First-principles data

Ba10Ni5Ta4O30 (R-3m) was studied in r2SCAN+U, where its shear modulus equals 34 GPa and its Young's modulus equals 91 GPa.
Within GGA-PBEsol, orthorhombic Cs$_2$SnTe$_4$ (Pnma, no. 62) is found to have a shear modulus of 10 GPa and a Young's modulus of 26 GPa.
monoclinic Ni$_4$Ge$_3$Si (P2$_1$/m, no. 11) was studied in r2SCAN+rVV10, where its shear modulus equals 77 GPa and its Young's modulus equals 200 GPa.
half-Heusler ScPtSb was studied in r²SCAN, where its shear modulus equals 60 GPa and its Young's modulus equals 156 GPa.
Within r²SCAN, trigonal Hf$_2$(CN$_2$)N$_2$ (P-3m1, no. 164) is found to have a shear modulus of 32 GPa and a Young's modulus of 89 GPa.
triclinic Al$_4$Sn$_3$Ta$_3$S$_{20}$ (P1, no. 1) was studied in r²SCAN, where its shear modulus equals 12 GPa and its Young's modulus equals 30 GPa.
Within r2SCAN+rVV10, triclinic Ba$_{10}$LaMoSn$_4$P$_{12}$ (P1, no. 1) is found to have a shear modulus of 17 GPa and a Young's modulus of 43 GPa.
Within r²SCAN, cubic Zr$_3$TiO (Pm-3m, no. 221) is found to have a shear modulus of 75 GPa and a Young's modulus of 190 GPa.